DFT results

According to r2SCAN on r2SCAN+rVV10 geometries, a Hf atom (in H3HfO3; bonded to 3 O, and to 2 O of the surface) of the adsorbed product of the step O-HfCl(OH)2* + H2O → O-Hf(OH)3* + HCl (earlier: HfCl4 binds at O-H and loses Cl as HCl, then H2O replaces the grafted group's Cl with OH, releasing HCl (twice)) on α-cristobalite SiO2(101) with 4.9 single silanols per nm² (coverage 0.61 per nm²) (remark: the product may have lower forms) has a Bader charge of Hf (ground state) of 2.63 e, a Bader charge of Hf (with the core hole, counting its charge) of 2.82 e and an adsorbate's gain of Bader electrons with the core hole (which overstates the charge transfer) of 0.32.